DFT results

[GLLB-SC] SnTeS₄ (No. 10), shear strain of +1.5% between the [100] and [010] directions: electron effective mass = 0.50 m_e
[GFN1-xTB (tight binding)] face-centered cubic Pt, -2.4% strain applied along the [001] axis: strain energy Es = -0.343 meV/atom, uniaxial stress σ (positive in tension) = 0.283 GPa
[r2SCAN+rVV10] CoGaAl₂ (No. 63): ΔHf = -0.23 eV per atom
[HSE06] Mg₂ScSbO₆ (No. 146): theoretical minimum direct band gap = 5.805 eV
[PBEsol] Ti3Ag3Au (Cmmm), -2.4% biaxial strain in the (010) plane: longest Au bond length in the first coordination shell = 3.235 Å, (010) out-of-plane strain = 3.328 %
[AM05] Co₃Pt (No. 139), under uniaxial strain of -4.5% in the [001] direction, other dimensions fixed: N(E) within ~0.2 eV of EF = 1.052 states/eV per atom, spin polarization near the Fermi level = -64.90 %, highest spin magnetic moment among all atomic sites = 1.792 μB
[r2SCAN+D3(BJ)] C4H6N6O3 (C2/c), at 1 GPa (remark: doubtful): orientationally averaged effective hole mass (harmonic average) = 4.112 m_e
[PBEsol] Pb2CdSnTe4 (Cccm), +1.6% uniaxial strain along [100]: N(E) within ~0.4 eV of EF = 0.139 states/eV per atom, strain energy Es = 1.162 meV/atom, uniaxial stress σ (positive in tension) = 0.777 GPa
[r2SCAN] Ti5Co2 (C2/c), at 10 GPa (remark: doubtful: the cell's symmetry or starting geometry may have kept it from a lower structure): mean atomic volume = 14.2 A^3/atom
[PBEsol] Pd₃Sb₂ (No. 72): bulk modulus = 127 GPa
[SevenNet-0 (machine-learned potential)] BaAuCdGe₂ (No. 119): mean atomic volume = 24.5 A^3/atom
[mBEEF] Mo₄CoNi₃Si₄ (No. 6), same cell size and shape as Ti₄CoNi₃Si₄: N(E) within ~0.4 eV of EF = 0.733 states/eV per atom